DFT-PBEsol predicts that the (110) surface of Ag7Cu3 (P4/mmm) (8.1 Å film) has an electron work function of 4.4 eV.

DFT-HSE06 gives a (101) slab of Fe2PtPdNi2 (P4/mmm) (10.2 Å thick film) an electron work function of 4.5 eV.

DFT (LDA) predicts that a (100) slab of YPt3As (I4mm) (10.0 Å thick film) has an electron work function of 4.3 eV.

HISS gives a sheet of HfVS2Se2 (C2/m) (1 layer) an electron work function of 6.8 eV.